Computed values

Compound & Symmetry & System & Method & Volume [Å³/atom] \\
\hline
tetragonal MnV$_{5}$Si$_{2}$ & P$\bar{4}$m2 & under uniaxial strain of +0.75% in the [001] direction & r2SCAN meta-GGA & 12.4 \\
hexagonal Ni$_{2}$Pt$_{2}$CoFe & P$\bar{6}$m2 & at p = 6 GPa & EAM (force field) & 11.5 \\
trigonal Sn$_{3}$V$_{2}$S$_{6}$Se$_{4}$ & P3m1 & under uniaxial strain of +1% in the [11$\bar{2}$0] direction & r2SCAN+D3(BJ) & 22.3 \\
cubic PbIr$_{7}$ & Fm$\bar{3}$m & - & DFT-LDA & 14.8 \\
orthorhombic Mo$_{2}$TiWS$_{8}$ & Imm2 & - & r2SCAN+D3(BJ) & 18.1 \\
rhombohedral B$_{5}$P$_{2}$AsSb$_{2}$ & R3m & ordered, space group R3m, 0% unlike pairs & HSE06 hybrid DFT & 14.4 \\
Hf6SnBi2 & P-62m & - & PET-OMat-S (machine-learned potential) & 23.2 \\
monoclinic Mo$_{2}$W$_{4}$Nb & Cm & (001) biaxial strain, ε = +1.5% & DFT (PBEsol) & 16.1 \\
trigonal In$_{3}$BN$_{2}$P$_{2}$ & P3m1 & (0001) biaxial strain, ε = -1.2% & DFT (PBEsol) & 16.5 \\
tetragonal In$_{8}$P$_{2}$As$_{4}$BiSb & I$\bar{4}$2m & - & r2SCAN meta-GGA & 29.7 \\
V5Se4 & I4/m & +4.5% uniaxial strain along [100] & r2SCAN meta-GGA & 16.2 \\
trigonal Cu$_{2}$IrTe$_{6}$ & P$\bar{3}$1m & - & SevenNet-0 (machine-learned potential) & 24.4 \\